Calculated properties

Q: What does r2SCAN ΔSCF on r2SCAN+rVV10 geometries give for a Cl atom (in Cl5W; bonded to W; Cl-W 2.27 Å; one of 2 alike) of reacted WCl6 (split into Cl5W (on O and Zr) and Cl (on Zr)) on clean (-111)-oriented monoclinic ZrO2 surface (coverage 0.75 per nm²) (remark: not checked against measurements; other products may be lower)?
A: The ΔBE_initial(Cl 2p3/2) vs. Cl bonded to W in WCl6(g) is 0.03 eV.

Task: estimate the r2SCAN ΔSCF on r2SCAN+rVV10 geometries result for a Cl atom (in CH3AlCl; bonded to Al, and to La of the surface; accepting 2 H bonds from O) of the adsorbed product of the step O-H* + AlMe2Cl → O-AlMeCl* + CH4 on (0001) face of hexagonal-phase La2O3 after hydroxylation, with OH at an areal density of 10.0 nm⁻² (coverage 0.83 per nm²) (remark: not checked against measurements; one of several forms of this termination; the surface is metastable, as it has a lower form; the product may have lower forms).
Answer: initial-state part of the Cl 2p3/2 shift (relative to Cl bonded to Al in gaseous AlMe2Cl) -1.13 eV